ScHfZrN3 (space group I4mm, no. 107), (001) surface by DFT-r2SCAN → E_surf 1.52 J/m²
BaI2 (space group Pa-3), (111) surface by DFT-r2SCAN → E_surf 0.16 J/m²
Rb4Te3S3 (space group P1), (011) surface by r2SCAN+rVV10 → E_surf 0.29 J/m²
ScV3O9 (space group C2/c, no. 15), (101) surface by r2SCAN+rVV10 → E_surf 0.94 J/m²
Y3Sb5O12 (space group I-43m, no. 217), (111) surface by DFT-r2SCAN → E_surf 0.89 J/m²
PdHgAs (space group I4/mmm, no. 139), (112) surface by DFT-PBEsol → E_surf 0.67 J/m²
KNa3InGa3BiSb15 (space group Pm, no. 6), (10-1) surface by r2SCAN+rVV10 (remark: may be polar) → E_surf 0.56 J/m²
MgGa2SnN4 (space group I-42m, no. 121), (111) surface by DFT-r2SCAN (remark: may be polar) → E_surf 2.25 J/m²
NiPtS2Cl2 (space group P-3m1, no. 164), (0001) surface by r2SCAN+rVV10 → E_surf 0.14 J/m²
Ni2In-type MnCoSi, (10-13) surface by DFT-r2SCAN → E_surf 1.67 J/m²
Cu12ZnAl2GeS16 (space group I-42m, no. 121), (101) surface by DFT-r2SCAN → E_surf 0.59 J/m²
NaMgScTeSe2 (space group R-3m), (0001) surface by DFT-r2SCAN → E_surf 0.48 J/m²
AgBiSe2 (space group Fd-3m, no. 227), (100) surface by r2SCAN+rVV10 → E_surf 0.50 J/m²
LiCaSb (space group Pnma, no. 62), (102) surface by DFT-r2SCAN → E_surf 0.73 J/m²
Ag2Se (space group I4132, no. 214), (211) surface by DFT-r2SCAN (remark: perhaps lowered by a distortion) → E_surf 0.40 J/m²
Lu2Al3C3N (space group P63/mmc, no. 194), (10-10) surface by DFT-r2SCAN → E_surf 1.88 J/m²